DFT results

Compound  Space group  Case  Functional  Result  measured
SnGaCuS₄  I-4  (110) face  r2SCAN+rVV10  semilocal ionisation potential IP = E_vac − EV 6.07 eV; semilocal EA 4.59 eV  -
Cd₂SiS₄  I-42m  -  r2SCAN+rVV10  shear modulus G 15 GPa; Young's modulus E 39 GPa  -
Rh₃CaSi₂  P6/mmm  -  r2SCAN  mass per unit volume 6.97 g/cm3; energy above the lowest-energy combination of other phases 36 meV/atom; cohesive energy of the solid 5.58 eV per atom; total density of states (TDOS) at EF 0.32 per eV per atom  -
neodymium oxysulphide  P-3m1  -  r2SCAN  shear modulus G 60 GPa; Young's modulus E 154 GPa  -
MgHg3S4  P-43m  -  an optimally tuned hybrid (PBE-based)  tuned short-range exact-exchange admixture 26.0 %; WF spread Ω for the orbital used to tune the hybrid 2.35 Å²  -
NbRuB  Pmma  -  r2SCAN  mass per unit volume 9.32 g/cm3; energy above the lowest-energy combination of other phases 9 meV/atom; cohesive energy of the solid 6.93 eV per atom; total density of states (TDOS) at EF 0.52 per eV per atom  -
MgMoO4  P-1  -  DD-r2SCANH with spin-orbit coupling  DD-r2SCANH minimum direct gap minus fundamental gap 0.05 eV  -
Cd₃TeS₂  Fdd2  neutral Cd vacancy  r2SCAN+rVV10  vacancy-induced Δμ_tot 0.00 μB  -
GaNdTe₂  Pmc2₁  (021) face  r2SCAN+rVV10  surface energy per unit area 0.6 J m⁻²  -
Hf₃Te₄  P6₃/m  -  r2SCAN+rVV10  bulk modulus K 56 GPa  -
HgTl₂SiSe₄  I-42m  -  r2SCAN  net magnetization 0.0 Bohr magnetons per atom  -
Ti₃ScO  Pm-3m  (111) face  r2SCAN  surface energy per unit area 1.6 J m⁻²  -
Tl₉SbTe₆  I4  (103) face  r2SCAN+rVV10  surface energy per unit area 0.3 J m⁻²  -
γ-platinum dibismuthide  -  -  r2SCAN+D4  mass per unit volume 12.96 g/cm3; energy above the lowest-energy combination of other phases 56 meV/atom; total density of states (TDOS) at EF 0.31 per eV per atom  PtBi2 (pyrite, Pa-3): density = 13.526 g/cm³ (298 K)
Ni₄Th₃Si₄  Immm  -  r2SCAN  cell volume per atom 18 Å³ per atom  -
BiY₃O  Pm-3m  -  r2SCAN+rVV10  cell volume per atom 22 Å³ per atom  -